Computed values

We ran EAM (force field) on CoNiCu2 [I-4m2, No. 119] and found that its elastic stiffness coefficient c44 is 102.9 GPa, its Poisson's ratio (Hill) is 0.298, its aggregate compressional wave velocity VP is 5.145 km s⁻¹, its aggregate shear-wave velocity VS is 2.760 km s⁻¹ and its ΘD (elastic) is 408.0 K.

When Ga4N3As [P3m1, No. 156] ([1-100] axis strained uniaxially by +3%) is calculated with GFN1-xTB (tight binding), the frequency of the lowest Γ-point optical mode (negative values denote imaginary frequencies) is 40.31 cm^-1.

When Ga7P6As [R3m, No. 160] is calculated with r2SCAN, the frequency of the lowest Γ-point optical mode (negative values denote imaginary frequencies) is 44.38 cm^-1, the average lattice thermal conductivity at 300 K is 48.35 W/mK, the phonon thermal conductivity κph in the plane normal to c at 300 K is 54.60 W/mK, the c-axis component of the lattice thermal conductivity tensor at 300 K is 35.85 W/mK and the lattice thermal conductivity (κxx + κyy + κzz)/3 at 300 K with one isotope per element is 50.89 W/mK.

When LaScIr [P4/nmm, No. 129] is calculated with PET-MAD-S 1.6 (machine-learned potential) (remark: doubtful: it relaxed to a cell whose proportions differ from the given one's by over 8%; without LO-TO splitting), the highest optical phonon frequency at Γ is 252 cm^-1.